Compound; Symmetry; Theory; Result
TiVWIr; F-43m; r2SCAN; "imaginary part of the interband dielectric function at 0.5 eV 62; imaginary part of the interband dielectric function at 0.75 eV 55; imaginary part of the interband dielectric function at 1 eV 51; imaginary part of the interband dielectric function at 1.25 eV 86; imaginary part of the interband dielectric function at 1.5 eV 71; imaginary part of the interband dielectric function at 2 eV 31"
tetragonal iron monoaluminide; P4/mmm, No. 123; r2SCAN; "imaginary part of the interband dielectric function at 3 eV 11; imaginary part of the interband dielectric function at 5 eV 9.0"
tetragonal Sc2AuGa; P4/mmm, No. 123; r2SCAN; "imaginary part of the interband dielectric function at 0.5 eV 31; imaginary part of the interband dielectric function at 0.75 eV 27; imaginary part of the interband dielectric function at 1 eV 26; imaginary part of the interband dielectric function at 1.25 eV 31; imaginary part of the interband dielectric function at 1.5 eV 26; imaginary part of the interband dielectric function at 2 eV 16"
YFe2P2; I4/mmm; r2SCAN; "imaginary part of the interband dielectric function at 0.5 eV 51; imaginary part of the interband dielectric function at 0.75 eV 38; imaginary part of the interband dielectric function at 1 eV 26; imaginary part of the interband dielectric function at 1.25 eV 21; imaginary part of the interband dielectric function at 1.5 eV 22; imaginary part of the interband dielectric function at 2 eV 16"
triclinic InSn5; P-1, No. 2; r2SCAN; "imaginary part of the interband dielectric function at 3 eV 6.0; imaginary part of the interband dielectric function at 5 eV 4.3"
monoclinic PdSnP; P21/c, No. 14; r2SCAN; "imaginary part of the interband dielectric function at 0.5 eV 30; imaginary part of the interband dielectric function at 0.75 eV 33; imaginary part of the interband dielectric function at 1 eV 28; imaginary part of the interband dielectric function at 1.25 eV 23; imaginary part of the interband dielectric function at 1.5 eV 24; imaginary part of the interband dielectric function at 2 eV 27"
tetragonal LaPdPtGe2; P4/nmm, No. 129; r2SCAN; "imaginary part of the interband dielectric function at 0.5 eV 52; imaginary part of the interband dielectric function at 0.75 eV 51; imaginary part of the interband dielectric function at 1 eV 33; imaginary part of the interband dielectric function at 1.25 eV 25; imaginary part of the interband dielectric function at 1.5 eV 19; imaginary part of the interband dielectric function at 2 eV 11"
YbCu2; P63/mmc; r2SCAN; "imaginary part of the interband dielectric function at 0.5 eV 130; imaginary part of the interband dielectric function at 0.75 eV 85; imaginary part of the interband dielectric function at 1 eV 50; imaginary part of the interband dielectric function at 1.25 eV 31; imaginary part of the interband dielectric function at 1.5 eV 22; imaginary part of the interband dielectric function at 2 eV 13"
hexagonal Mg2Ni3As; P63/mmc, No. 194; r2SCAN; "imaginary part of the interband dielectric function at 3 eV 13; imaginary part of the interband dielectric function at 5 eV 6.9"
SrPtIn4; Pmma; r2SCAN; "imaginary part of the interband dielectric function at 0.5 eV 31; imaginary part of the interband dielectric function at 0.75 eV 29; imaginary part of the interband dielectric function at 1 eV 39; imaginary part of the interband dielectric function at 1.25 eV 45; imaginary part of the interband dielectric function at 1.5 eV 48; imaginary part of the interband dielectric function at 2 eV 29"
orthorhombic Zr3InN; Pmmm, No. 47; r2SCAN; "imaginary part of the interband dielectric function at 3 eV 14; imaginary part of the interband dielectric function at 5 eV 9.0"
monoclinic Sr3Cu2Ga4; C2/m, No. 12; r2SCAN; "imaginary part of the interband dielectric function at 0.5 eV 63; imaginary part of the interband dielectric function at 0.75 eV 45; imaginary part of the interband dielectric function at 1 eV 37; imaginary part of the interband dielectric function at 1.25 eV 22; imaginary part of the interband dielectric function at 1.5 eV 22; imaginary part of the interband dielectric function at 2 eV 13"